GdRuO4 (C2/c, no. 15) was studied in r2SCAN, where its density equals 7.27 g/cm³, its energy above competing phases equals 52 meV/atom and its cohesive energy equals 5.81 eV/atom. CaMoN3 (C2/m, no. 12) was studied in r2SCAN, where its density equals 4.24 g/cm³, its energy above competing phases equals 117 meV/atom and its cohesive energy equals 5.17 eV/atom. NbV2B4 (Immm, no. 71) was studied in r2SCAN, where its density equals 6.19 g/cm³, its energy above competing phases equals 13 meV/atom, its cohesive energy equals 6.64 eV/atom and its states at Fermi level equals 0.37 per eV per atom. δ-NiIn was studied in r2SCAN, where its density equals 9.54 g/cm³, its energy above competing phases equals 106 meV/atom, its cohesive energy equals 3.64 eV/atom and its states at Fermi level equals 0.43 per eV per atom. Within r2SCAN, Tm6RuO12 (R-3) is found to have a density of 8.96 g/cm³, an energy above competing phases of 5 meV/atom and a states at Fermi level of 0.16 per eV per atom. Within r2SCAN, Ba2GeP2 (P21/c) is found to have a density of 4.53 g/cm³, an energy above competing phases of -26 meV/atom and a cohesive energy of 4.00 eV/atom. When Sc5Si3 (P63/mcm) is measured, the density is 3.299 g/cm³ (X-ray). Within r2SCAN, Sc5Si3 (P6_3/mcm, no. 193) is found to have a density of 3.27 g/cm³, an energy above competing phases of -90 meV/atom, a cohesive energy of 5.08 eV/atom and a states at Fermi level of 0.60 per eV per atom. Experimentally, Fe2TiO5 (C2/c) has a density of 4.81 g/cm³ (monoclinic, V3O5 type, single crystal, directly measured density, not X-ray). Within r2SCAN, Fe2TiO5 (C2/c, no. 15) is found to have a density of 4.80 g/cm³, an energy above competing phases of 35 meV/atom and a cohesive energy of 5.79 eV/atom. Within r2SCAN, LiPtAl2 (Fm-3m, no. 225) is found to have a density of 7.69 g/cm³, an energy above competing phases of -12 meV/atom, a cohesive energy of 4.50 eV/atom and a states at Fermi level of 0.23 per eV per atom. Within r2SCAN, Ho5CuS4 (C2/m, no. 12) is found to have a density of 8.02 g/cm³, an energy above competing phases of 18 meV/atom and a states at Fermi level of 0.40 per eV per atom. Within r2SCAN, Th2SiS (I4_1/amd, no. 141) is found to have a density of 8.46 g/cm³, an energy above competing phases of -11 meV/atom, a cohesive energy of 6.31 eV/atom and a states at Fermi level of 0.62 per eV per atom. Within r2SCAN, Li2SrAg2Sb2 (R-3m, no. 166) is found to have a density of 5.73 g/cm³, an energy above competing phases of -15 meV/atom, a cohesive energy of 2.93 eV/atom and a states at Fermi level of 0.08 per eV per atom. SrAl2As2O7 (R32, no. 155) was studied in r2SCAN, where its density equals 3.63 g/cm³, its energy above competing phases equals 1 meV/atom and its cohesive energy equals 5.41 eV/atom. La2InTe (R-3m) was studied in r2SCAN, where its density equals 6.16 g/cm³, its energy above competing phases equals 95 meV/atom, its cohesive energy equals 4.30 eV/atom and its states at Fermi level equals 0.53 per eV per atom. Sc4GaS3 (R-3m, no. 166) was studied in r2SCAN, where its density equals 3.89 g/cm³, its energy above competing phases equals 45 meV/atom, its cohesive energy equals 5.21 eV/atom and its states at Fermi level equals 0.47 per eV per atom. Within r2SCAN, Li2HfS3 (C2/m, no. 12) is found to have a density of 4.49 g/cm³, an energy above competing phases of -55 meV/atom and a cohesive energy of 4.80 eV/atom. PaPd9In2 (P4/mmm, no. 123) was studied in r2SCAN, where its density equals 11.88 g/cm³, its energy above competing phases equals -6 meV/atom, its cohesive energy equals 4.64 eV/atom and its states at Fermi level equals 0.23 per eV per atom. CrTi4N5 (I4/m, no. 87) was studied in r2SCAN, where its density equals 5.55 g/cm³, its energy above competing phases equals 28 meV/atom, its cohesive energy equals 6.32 eV/atom and its states at Fermi level equals 0.45 per eV per atom. Sr3Ag2O6 (I4/mmm, no. 139) was studied in HSE06, where its density equals 5.75 g/cm³ and its energy above competing phases equals 208 meV/atom. Within r2SCAN+rVV10, Cs2TiO3 (Cmcm, no. 63) is found to have a density of 5.18 g/cm³, an energy above competing phases of -31 meV/atom and a cohesive energy of 5.18 eV/atom. RbAlF4 (Pmmn) was studied in r2SCAN, where its density equals 3.82 g/cm³, its energy above competing phases equals -20 meV/atom and its cohesive energy equals 4.96 eV/atom. alpha-Sr2V2O7 (P-1) was studied in r2SCAN, where its density equals 4.04 g/cm³, its energy above competing phases equals -33 meV/atom and its cohesive energy equals 6.02 eV/atom. Within r2SCAN, Pr2SbO2 (I4/mmm) is found to have a density of 6.45 g/cm³, an energy above competing phases of -34 meV/atom and a states at Fermi level of 0.16 per eV per atom. Na2Sr3I8 (C2/m) was studied in r2SCAN, where its density equals 3.74 g/cm³, its energy above competing phases equals 22 meV/atom and its cohesive energy equals 3.14 eV/atom.